First-principles data

Within r2SCAN+rVV10, BaPbSnTeSe2 [Pmn21] is found to have a computed min. direct gap of 0.53 eV.